Computed values

## hexagonal lanthanum sesquioxide [#164], Cu at the La position, charge +2, spin 1, about C1 symmetry, nucleus: La with 7 O at 2.34 to 2.81 Å, 2.72 Å from the atom with the most spin, mean of 2 alike
DD-PBE0 on HSE06 geometries results
remark: a lower, rearranged state exists; the isotropic part lacks core polarization
isotropic HFCC for lanthanum-139: -6.26 MHz
¹³⁹La dipolar hyperfine term A_dip (A∥ = A_iso + 2A_dip): -0.64 MHz